crystal & space group & system & theory & distance between the In-As neighbours that the load stretches most (at 0% biaxial strain) [Å] & distance between the In-As neighbours that the load stretches most (at 0.8% biaxial strain) [Å] & distance between the In-As neighbours that the load stretches most (at 2% biaxial strain) [Å] & distance between the In-As neighbours that the load stretches most (at 4% biaxial strain) [Å] & distance between the In-As neighbours that the load stretches most (at 6% biaxial strain) [Å] & distance between the In-As neighbours that the load stretches most (at 8% biaxial strain) [Å] \\
\hline
cubic InAs (indium(III) arsenide) & F$\bar{4}$3m & under equibiaxial tensile strain in the (110) plane, relaxed along the normal & r²SCAN & 2.646 & 2.659 & 2.681 & 2.722 & 2.766 & 2.814 \\